DFT results

tetragonal Pt<sub>2</sub>CuIn (P4/mmm) by GGA-PBEsol (remark: not checked against measurements) → total Fermi surface area, summed over both spins 19.9 Å⁻², average Fermi velocity 7.96 ×10⁵ m/s, g(E<sub>F</sub>), electronic density of states per atom at the Fermi level 0.261 states/(eV atom)
B2 PdCu by TASK (remark: not checked against measurements) → total Fermi surface area, summed over both spins 28.6 Å⁻², average Fermi velocity 8.27 ×10⁵ m/s, g(E<sub>F</sub>), electronic density of states per atom at the Fermi level 0.448 states/(eV atom)
cubic Li<sub>2</sub>AuGa (F-43m) by r²SCAN (remark: not checked against measurements) → total Fermi surface area, summed over both spins 34.1 Å⁻², average Fermi velocity 11.3 ×10⁵ m/s, g(E<sub>F</sub>), electronic density of states per atom at the Fermi level 0.284 states/(eV atom)
MnP-type palladium monosilicide (Pnma) by HSE (remark: not checked against measurements) → total Fermi surface area, summed over both spins 22.3 Å⁻², average Fermi velocity 9.78 ×10⁵ m/s, g(E<sub>F</sub>), electronic density of states per atom at the Fermi level 0.216 states/(eV atom)